DFT results

N on O's site with added H near the interface of amorphous Al2O3 on amorphous InGaZn4O7 (0.3 Å into the amorphous Al2O3 from interface 1) was studied in DFT (r2SCAN) (remark: one site in one model; this method missed its lab check), where its O-H bond length (charge state 0) equals 0.975 Å, its harmonic O-H stretch wavenumber (charge state 0) equals 3528 cm-1, its anharmonic O-H stretch wavenumber (charge state 0) equals 3287 cm-1, its harmonic O-D stretch wavenumber (charge state 0) equals 2568 cm-1 and its anharmonic O-D stretch wavenumber (charge state 0) equals 2441 cm-1.